1. CuSiO3 (Pmma): PBEsol+SOC (remark: not the ground state) largest spin moment on one atom 0.634 μB, largest orbital moment on one atom, in size 0.065 μB
2. monoclinic YNa2SbSe4 (P2/m): r2SCAN energy of formation -1.4 eV/atom
3. cubic TiCu3LiTe4 (P-43m): rev-vdW-DF2 volume 25 Å³/atom
4. wurtzite indium nitride, -4.5% biaxial strain in the (10-10) plane, other dimensions held: r2SCAN energy relative to the unstrained cell 69.71 meV/atom, mean in-plane stress, positive in tension -16.97 GPa